Computed values

1. LaInO₃ (010) with a Fe (110) overlayer: r²SCAN+rVV10 interfacial distance 1.66 Å
2. HfGeO₄ (001) with an Ir (001) overlayer: r²SCAN+rVV10 interfacial distance 1.56 Å
3. Cr(110) on SiO2(001) (α-cristobalite structure): r²SCAN+rVV10 interfacial distance 1.37 Å
4. bixbyite-structured In₂O₃ (110) with a Pt (001) overlayer: r²SCAN+rVV10 interfacial distance 2.04 Å
5. β-gallia-structured Ga₂O₃ (010) with a Fe (110) overlayer: r²SCAN+rVV10 interfacial distance 1.46 Å
6. anatase-structured TiO₂ (101) with a Mo (110) overlayer: r²SCAN+rVV10 interfacial distance 1.70 Å
7. MgF₂ (110) with a V (110) overlayer: r²SCAN+rVV10 interfacial distance 1.89 Å
8. MgO (001) with an In (101) overlayer: r²SCAN+rVV10 interfacial distance 3.01 Å